Computed values

According to HSE06, tetragonal barium titanate has a calculated Eg (direct) of 3.797 eV. In experiments on it, the smallest direct gap is 3.13 eV (tetragonal, single crystal, 298 K, from k^2 extrapolation, optical absorption edge).
At the PET-OMat-S (machine-learned potential) level, YPt₃B (R3̄m) shows a lowest Γ-point phonon frequency excluding acoustic modes (imaginary reported as negative) of -135.3 1/cm.
According to LAK, Si₅GeP₈ (Cc) has an electron effective mass m* of 0.50 m₀.
According to PBEsol, CaAl₂ZrO₆ (Imm2) (on the lattice of PbAl2ZrO6) has an average nearest-neighbour interatomic distance of 1.968 angstrom and an avg. NN distance at the Ca site (5 neighbors) of 2.389 angstrom.
At the PBE level, a sheet of Pd2TeSeS2 (+2% biaxial strain in its plane) shows a strain energy of 7.205 meV/atom and a mean normal membrane stress (tension positive) of 1.054 N/m.
At the PBE level, zinc hexafluorostannate (Pm) shows a shortest Zn–neighbor distance in the first coordination shell of 1.839 angstrom and a d_max from Zn to its first coordination shell of 2.109 angstrom.
According to PBE, cadmium oxide (F4̄3m) (-2% biaxial strain in the (110) plane) has a strain energy of 4.606 meV/atom and an avg. in-plane stress (+ = tension) of -2.053 GPa.
According to PBE, SnGeSi₆ (Cm) has a V/N of 22.6 A^3/atom.
At the RPBE level, B2 RhFe shows a total magnetic moment per atom of 2.14 Bohr magnetons per atom. Experimentally, it has a saturation moment per atom of 1.85 μB (CsCl-type, polycrystal, 52.0 at.% Rh; high-temperature ferromagnetic phase, extrapolated to 0 K, magnetization).
According to r2SCAN, Sn₂GeSiO₈ (P2) has a V/N of 10.0 A^3/atom.
According to LDA, Ti2S3Se (P-3m1) (remark: doubtful: it includes the strain energy of another functional's geometry) has a formation energy of -1.56 eV atom⁻¹.
At the PBE level, RuPtS₄ (Cmmm) (at 3 GPa) shows a V/N of 17.9 A^3/atom.
According to LDA, Zr2AlC (P63/mmc) (on the lattice of Ti2AlC) has a near-Fermi-level density of states (DOS, window half-width ≈ 0.2 eV) of 0.684 states/eV per atom.
According to mBJ, PbHgS₂ (P3m1) has an electron effective mass m* of 0.30 m₀.
According to LDA, GePN3 (Amm2) has a reciprocal of the direction-averaged inverse hole effective mass of 0.802 m₀.
At the PBE level, a sheet of Sc₂Ge₂Se₅ (-1% biaxial strain in its plane) shows a calculated electronic band gap of 0.85 eV.